With HSE06 on r²SCAN geometries, we obtain for an O atom (neighbours Zn at 1.95 Å (which has 4 O), Ga at 1.95 Å (5 O), In at 2.15 Å (5 O), Zn at 2.22 Å (4 O); 2.44 Å from the defect) at interstitial H (charge 0; as H on metal; nearest metals Zn at 1.6 Å, In at 2.0 Å, Zn at 2.5 Å, Zn at 2.7 Å and Ga at 3.0 Å) in amorphous InGaZnO4 (a-InGaZnO4) (remark: a learned potential made the glass; the structure isn't a minimum in HSE06; this form is never the stable one in HSE06) an integrated s spin density within the atom's PAW sphere of 0.005 electrons and a np↑ − np↓ within the atomic PAW sphere of 0.107 electrons.